First-principles data

Co2ZrSn in P63/mmc by r2SCAN -> Co spin moment magnitude (with SOC) 1.45 Bohr magnetons
Pu<sub>2</sub>AgRbTe<sub>4</sub> in Cmcm, #63 by r2SCAN+rVV10 -> Pu spin moment magnitude (with SOC) 4.81 Bohr magnetons
AcCr<sub>3</sub>B<sub>4</sub>O<sub>12</sub> in R32, #155 by r2SCAN+U -> Cr spin moment magnitude (with SOC) 2.41 Bohr magnetons, total spin moment M<sub>spin</sub> with spin–orbit coupling (SOC) 3.00 μB per formula unit
Pt<sub>6</sub>Rh<sub>2</sub>Ni<sub>3</sub> in P-1, #2 by r2SCAN -> Ni spin moment magnitude (with SOC) 1.03 Bohr magnetons, Rh spin moment magnitude (with SOC) 0.94 Bohr magnetons, Pt spin moment magnitude (with SOC) 0.38 Bohr magnetons, total spin moment M<sub>spin</sub> with spin–orbit coupling (SOC) 6.92 μB per formula unit
ThCeK<sub>2</sub>Se<sub>4</sub> in P2/m, #10 by r2SCAN+rVV10 -> Ce spin moment magnitude (with SOC) 1.13 Bohr magnetons
InMn<sub>2</sub>TlBr<sub>8</sub> in C2/m, #12 by r2SCAN+U+rVV10 -> Mn spin moment magnitude (with SOC) 4.37 Bohr magnetons
zincblende MnTe by r2SCAN+rVV10 -> Mn spin moment magnitude (with SOC) 4.33 Bohr magnetons
Rb2PuCl5 in Pnma by r2SCAN+U -> Pu spin moment magnitude (with SOC) 4.58 Bohr magnetons, total spin moment M<sub>spin</sub> with spin–orbit coupling (SOC) 4.86 μB per formula unit
PuMgBa<sub>2</sub>O<sub>6</sub> in Fm-3m, #225 by r2SCAN+U -> Pu spin moment magnitude (with SOC) 1.92 Bohr magnetons
Cu<sub>3</sub>Bi<sub>4</sub>SrO<sub>12</sub> in Im-3, #204 by r2SCAN -> Cu spin moment magnitude (with SOC) 0.49 Bohr magnetons
OsFeSc in Imma, #74 by r2SCAN -> Sc spin moment magnitude (with SOC) 0.34 Bohr magnetons, Fe spin moment magnitude (with SOC) 2.73 Bohr magnetons, Os spin moment magnitude (with SOC) 0.33 Bohr magnetons, total spin moment M<sub>spin</sub> with spin–orbit coupling (SOC) 2.40 μB per formula unit
PuBaRbO<sub>4</sub> in I4mm, #107 by r2SCAN -> Pu spin moment magnitude (with SOC) 2.55 Bohr magnetons
K2IrS2 in Immm by r2SCAN -> Ir spin moment magnitude (with SOC) 0.15 Bohr magnetons
Pb<sub>2</sub>Cu<sub>7</sub>As<sub>6</sub>O<sub>24</sub> in P-1, #2 by r2SCAN -> Cu spin moment magnitude (with SOC) 0.68 Bohr magnetons, total spin moment M<sub>spin</sub> with spin–orbit coupling (SOC) 1.00 μB per formula unit
CrHgAsO<sub>6</sub> in P312, #149 by r2SCAN+U -> Cr spin moment magnitude (with SOC) 1.11 Bohr magnetons, total spin moment M<sub>spin</sub> with spin–orbit coupling (SOC) 1.00 μB per formula unit
AuFe<sub>2</sub>RbI<sub>8</sub> in C2/m, #12 by r2SCAN+U+rVV10 -> Fe spin moment magnitude (with SOC) 3.69 Bohr magnetons
Np<sub>2</sub>MgBa<sub>3</sub>O<sub>9</sub> in P-3m1, #164 by r2SCAN -> Np spin moment magnitude (with SOC) 1.62 Bohr magnetons
Pt<sub>8</sub>NiMn<sub>2</sub> in C2/m, #12 by r2SCAN -> Mn spin moment magnitude (with SOC) 3.98 Bohr magnetons, Ni spin moment magnitude (with SOC) 0.98 Bohr magnetons, total spin moment M<sub>spin</sub> with spin–orbit coupling (SOC) 1.44 μB per formula unit
PuAcCs<sub>2</sub>S<sub>4</sub> in P2/m, #10 by r2SCAN+rVV10 -> Pu spin moment magnitude (with SOC) 4.59 Bohr magnetons, total spin moment M<sub>spin</sub> with spin–orbit coupling (SOC) 4.85 μB per formula unit
Na3PuBr7 in #8 by r2SCAN+U -> Pu spin moment magnitude (with SOC) 3.82 Bohr magnetons
SnNiTeO<sub>6</sub> in P-31c, #163 by r2SCAN+U -> Ni spin moment magnitude (with SOC) 1.76 Bohr magnetons
NiTlCs<sub>2</sub>OF<sub>5</sub> in I4mm, #107 by r2SCAN+U -> Ni spin moment magnitude (with SOC) 1.71 Bohr magnetons
WTaO<sub>6</sub> in Fm-3m, #225 by r2SCAN -> O spin moment magnitude (with SOC) 0.18 Bohr magnetons, total spin moment M<sub>spin</sub> with spin–orbit coupling (SOC) 1.00 μB per formula unit
PtVTa<sub>6</sub> in Pm-3, #200 by r2SCAN -> V spin moment magnitude (with SOC) 0.95 Bohr magnetons
Pu<sub>2</sub>CdO<sub>8</sub> in C2/m, #12 by r2SCAN -> Pu spin moment magnitude (with SOC) 0.88 Bohr magnetons
Na3UCl7 in P1 by r2SCAN+U -> U spin moment magnitude (with SOC) 1.77 Bohr magnetons, total spin moment M<sub>spin</sub> with spin–orbit coupling (SOC) 1.90 μB per formula unit
GdRb<sub>3</sub>Sb<sub>2</sub>O<sub>6</sub> in P-3m1, #164 by r2SCAN -> Gd spin moment magnitude (with SOC) 6.83 Bohr magnetons, total spin moment M<sub>spin</sub> with spin–orbit coupling (SOC) 6.97 μB per formula unit
InIrNi<sub>2</sub>B in P4/mmm, #123 by r2SCAN -> Ni spin moment magnitude (with SOC) 0.25 Bohr magnetons
Ir<sub>3</sub>FeZr<sub>8</sub> in C222, #21 by r2SCAN -> Fe spin moment magnitude (with SOC) 1.72 Bohr magnetons
TaCoBa<sub>2</sub>O<sub>6</sub> in Immm, #71 by r2SCAN+U -> Co spin moment magnitude (with SOC) 3.05 Bohr magnetons
Fe<sub>8</sub>Hf<sub>3</sub>Si in R3m, #160 by r2SCAN -> Hf spin moment magnitude (with SOC) 0.52 Bohr magnetons, Fe spin moment magnitude (with SOC) 2.44 Bohr magnetons, total spin moment M<sub>spin</sub> with spin–orbit coupling (SOC) 15.85 μB per formula unit
NpCaO<sub>4</sub> in C2/m, #12 by r2SCAN+U -> Np spin moment magnitude (with SOC) 0.90 Bohr magnetons, total spin moment M<sub>spin</sub> with spin–orbit coupling (SOC) 0.93 μB per formula unit